Calculated properties

DFT-PBEsol predicts that ScAl₄Sb₂P₃ (P1) has an orientationally averaged effective hole mass (harmonic average) of 0.517 m0, a Voigt–Reuss–Hill shear modulus of 21.97 GPa, a polycrystalline Young's modulus (Hill) of 59.17 GPa, a highest zone-center phonon frequency of the computed cell of 415.6 cm^-1, a formation energy referenced to the I4̄ phases of ScAl₄P₅ and ScAl₄Sb₅ of 26.65 meV/atom and a ν_VRH of 0.347.
DFT-PBEsol gives SnSi3Ge6 (Cm) (at 8 GPa) (remark: without LO-TO splitting) a highest phonon wavenumber at q = 0 (without LO–TO splitting) of 438 cm^-1.